When BiTaO4 (space group I41/amd) is calculated with DFT-PBEsol, the directionally averaged hole effective mass (harmonic mean) is 0.740 m₀, the Hill shear modulus is 34.18 GPa, the isotropic Young's modulus in the Voigt–Reuss–Hill (VRH) scheme is 93.93 GPa, the elastic tensor component C$_{11}$ is 211.3 GPa and the elastic tensor component C$_{12}$ is 58.29 GPa.
When TiSnS2Se2 (space group P-3m1) is calculated with r2SCAN+rVV10 (remark: doubtful: the gap is so narrow that the bands may be inverted), the directionally averaged hole effective mass (harmonic mean) is 0.507 m₀.
We ran DFT-PBEsol on IrPTe (space group Pmn2$_1$) (remark: doubtful: the gap is so narrow that the bands may be inverted) and found that its directionally averaged hole effective mass (harmonic mean) is 0.267 m₀.
We ran rVV10 on C$_2$H$_6$Zn (space group P2$_1$/c) (remark: doubtful) and found that its directionally averaged hole effective mass (harmonic mean) is 2.077 m₀.
We ran vdW-DF2 on Nb2Ir2GaBi (space group I-42d) (on the lattice of Nb2Co2GaBi) and found that its directionally averaged hole effective mass (harmonic mean) is 0.421 m₀.
When C$_{14}$H$_{24}$Pb$_2$ (space group C2/m) is calculated with rVV10 (remark: doubtful), the directionally averaged hole effective mass (harmonic mean) is 3.434 m₀.
When K2BaSiSe4 (space group I-42m) is calculated with SG4, the directionally averaged hole effective mass (harmonic mean) is 1.012 m₀.
We ran MN15-L on AsBaCdF (space group P4/nmm) and found that its directionally averaged hole effective mass (harmonic mean) is 0.427 m₀.